Computed values

Compound; Space group; Case; Method; Result
Mg2ZnN2; C2/m; (100) surface, 9.3 Å film; DFT (r2SCAN); "mean distance to the nearest neighbour 1.920 Å; distance between the film's outermost nuclei 8.528 Å; shortest distance between two atoms 1.797 Å"
Sc₃VO₆; R3; -; DFT-PBEsol; net moment 0.20 μB/atom